Formula  Symmetry  Case  Functional  Remark  Result
(111)-oriented perovskite AlCTi3 surface  -  top layer Ti3Al, then C  DFT-r2SCAN  -  work function 4.40 eV
BiLaO4  C2/c  La interstitial, in equilibrium with the phases into which the crystal would decompose  r2SCAN with HSE06 band edges  further charges may be stable  formation energy with Fermi level at valence band top (charge +3) -0.60 eV; formation energy with Fermi level at valence band top (charge +1) 3.12 eV
AlN  P6_3mc  Vac_N-mediated O_N diffusion, wurtzite, doubly positive  DFT-r2SCAN  The guest and the vacancy have formal charges of one sign, so they may repel, and be kept together only by the definition  migration barrier (within the (0 0 1) plane) 4.55 eV; top of the highest hop in which the guest moves 4.35 eV; upper bound on the migration barrier (in all three dimensions) 4.93 eV
BiITe  P2_1/m  Te-on-Bi antisite  r2SCAN+rVV10 with HSE06 band edges  -  unpaired electrons (charge +1) 0.00; unpaired electrons (charge 0) 1; unpaired electrons (charge -1) 0.00; unpaired electrons (charge -3) 0.00